Simulation summary

- non-crystalline In–Ga–Zn oxide with [In]:[Ga]:[Zn] = 1:3:6, Zn atom (bonded to 4 O and 1 H; to 4 O without the defect; 2.06 Å from the defect) at interstitial H (charge -1; as H on metal; nearest metals Ga at 1.6 Å, Zn at 2.0 Å, Zn at 2.1 Å, Zn at 3.2 Å and Zn at 3.3 Å): r²SCAN (remark: not checked against measurements; a learned potential made the glass; usually not the lowest form at this charge; without the cell's charged background, about 0.2 eV higher per unit of positive charge; with the core hole its sign may differ) Zn 1s XPS binding energy shift (initial-state approximation) referenced to the mean of all Zn sites in the defect-free film -0.02 eV, initial-state zinc 1s core-electron binding energy minus that of the same atom without the defect 0.00 eV
- amorphous InGaZnO4 (cooled at 3 K/ps), Zn atom (neighbours O at 1.96, 2.09 and 2.18 Å; H at 1.54 Å; nearest metal Ga at 3.07 Å; 1.54 Å from the defect) at interstitial H (charge -1; as H on metal; nearest metals Zn at 1.5 Å, Ga at 2.5 Å, Ga at 2.7 Å, In at 2.9 Å and Ga at 3.0 Å): r²SCAN (remark: not checked against measurements; a learned potential made the glass; usually not the lowest form at this charge; includes a lasting rearrangement of the glass; without the cell's charged background, about 0.2 eV higher per unit of positive charge; with the core hole its sign may differ) Zn 1s XPS binding energy shift (initial-state approximation) referenced to the mean of all Zn sites in the defect-free film 0.42 eV, initial-state zinc 1s core-electron binding energy minus that of the same atom without the defect 0.04 eV
- a-InZnO (In:Zn = 1:3), Zn atom (bonded to 4 O; 3.96 Å from the defect) at an O vacancy holding one H (charge +1; as H on metal; the missing O was bonded to 1 In and 3 Zn; nearest metals Zn at 2.0 Å, Zn at 2.0 Å, In at 2.4 Å, Zn at 2.4 Å and Zn at 3.2 Å): r²SCAN (remark: not checked against measurements; a learned potential made the glass; without the cell's charged background, about 0.2 eV higher per unit of positive charge; with the core hole its sign may differ) Zn 1s XPS binding energy shift (initial-state approximation) referenced to the mean of all Zn sites in the defect-free film -0.06 eV, initial-state zinc 1s core-electron binding energy minus that of the same atom without the defect 0.11 eV
- non-crystalline In–Ga–Zn oxide with [In]:[Ga]:[Zn] = 1:1:2, Zn atom (bonded to 4 O; 3.46 Å from the defect) at an O vacancy (charge +2; the missing O was bonded to 2 Ga and 1 Zn; nearest metals Ga at 2.1 Å, Zn at 2.4 Å, Zn at 3.1 Å, Ga at 3.2 Å and Zn at 3.5 Å): r²SCAN (remark: not checked against measurements; a learned potential made the glass; without the cell's charged background, about 0.2 eV higher per unit of positive charge; with the core hole its sign may differ) Zn 1s XPS binding energy shift (initial-state approximation) referenced to the mean of all Zn sites in the defect-free film 0.20 eV, initial-state zinc 1s core-electron binding energy minus that of the same atom without the defect -0.04 eV